DFT results

According to SevenNet-0 (machine-learned potential), Sr2BiBr2 (No. 139) has a formation energy per atom of -1.51 eV per atom.
According to r2SCAN-L, CsRbCd2Bi2 (P4mm) has a formation energy per atom of -0.40 eV per atom.
At the MS1 level, Ba3NF3 (No. 11) (remark: doubtful: it includes the strain energy of another functional's geometry) shows a formation energy per atom of -2.69 eV per atom.
At the WC level, SrCaCu2As2 (P-3m1) shows a formation energy per atom of -0.85 eV per atom.
At the DFT (PBEsol) level, Ti4C3 (No. 12) shows a formation energy per atom of -0.81 eV per atom.
According to mBEEF, Ba2TiPbO6 (No. 225) has a formation energy per atom of -2.65 eV per atom.
At the r2SCAN meta-GGA level, Sr2Mn2OS2F2 (No. 139) shows a formation energy per atom of -2.65 eV per atom.
At the vdW-DF2 level, Pt2PdCu3 (P4/mmm) (remark: doubtful: it includes the strain energy of another functional's geometry) shows a formation energy per atom of 0.00 eV per atom.